Computed values

Within rev-vdW-DF2, Cl in a subsurface interstitial site of stepped Ru(10-15) (1.0 Cl/nm², most stable site at a depth of 2.15–4.3 Å) (remark: metastable, as a structure with a displaced host atom lies over 1 eV lower) is found to have a height of Cl relative to the top atomic plane of the clean surface of -4.98 Å, a closest chlorine–ruthenium contact distance of 2.06 Å and a Bader net atomic charge Q(Cl) of -0.45 e.
the transition state for diffusion of Cl into the Rh(110) surface (1.6 Cl atoms/nm², between its most stable site on the surface and that 2.15 to 4.3 Å deep) was studied in rev-vdW-DF2, where its height of Cl relative to the top atomic plane of the clean surface equals -3.51 Å, its closest chlorine–rhodium contact distance equals 2.10 Å and its Bader net atomic charge Q(Cl) equals -0.34 e.